We ran r²SCAN + spin-orbit coupling on trigonal Cr₅S₆ and found that its magnetic anisotropy constant K is -0.26 MJ/m³ and its MAE is -0.059 meV per magnetic atom.
When CrSnO4 [C2/m] is calculated with r²SCAN + spin-orbit coupling, the magnetic anisotropy constant K is 0.043 MJ/m³ and the MAE is 0.018 meV per magnetic atom.
We ran r²SCAN + spin-orbit coupling on VFeRhGa [F-43m] and found that its magnetic anisotropy constant K is -0.44 MJ/m³ and its MAE is -0.14 meV per magnetic atom.
When ZrTi5Rh6 [Cmmm] is calculated with r²SCAN + spin-orbit coupling, the magnetic anisotropy constant K is 0.0014 MJ/m³ and the MAE is 0.0008 meV per magnetic atom.
We ran r²SCAN + spin-orbit coupling on FePd4Cu5 [P4/mmm] and found that its magnetic anisotropy constant K is -0.30 MJ/m³ and its MAE is -0.24 meV per magnetic atom.
When Zr6Mn2Au [Immm] is calculated with r²SCAN + spin-orbit coupling, the magnetic anisotropy constant K is 0.27 MJ/m³ and the MAE is 0.15 meV per magnetic atom.
We ran r²SCAN + spin-orbit coupling on YZrFe₄Si₄ [P4/mmm] and found that its magnetic anisotropy constant K is -0.87 MJ/m³ and its MAE is -0.20 meV per magnetic atom.
We ran r²SCAN + spin-orbit coupling on Ni₅Ge [Cmme] and found that its magnetic anisotropy constant K is 0.20 MJ/m³ and its MAE is 0.020 meV per magnetic atom.
When MoMnIr₂ [P4/mmm] is calculated with r²SCAN + spin-orbit coupling, the magnetic anisotropy constant K is -2.84 MJ/m³ and the MAE is -1.0 meV per magnetic atom.
We ran r²SCAN + spin-orbit coupling on Mn₃Al [I4/mmm] and found that its magnetic anisotropy constant K is 1.26 MJ/m³, its MAE is 0.14 meV per magnetic atom, its magnetocrystalline anisotropy field μ₀H_A is 7.2 T, its hardness parameter κ is 2.87 and its upper limit of the energy product is 38 kJ/m³.
We ran r²SCAN + spin-orbit coupling on ScTiZnGa [F-43m] and found that its magnetic anisotropy constant K is -0.028 MJ/m³ and its MAE is -0.012 meV per magnetic atom.
We ran r²SCAN + spin-orbit coupling on Co₇Al₃ [C2/m] and found that its magnetic anisotropy constant K is 0.060 MJ/m³, its MAE is 0.0061 meV per magnetic atom, its magnetocrystalline anisotropy field μ₀H_A is 0.14 T, its hardness parameter κ is 0.25 and its upper limit of the energy product is 104 kJ/m³.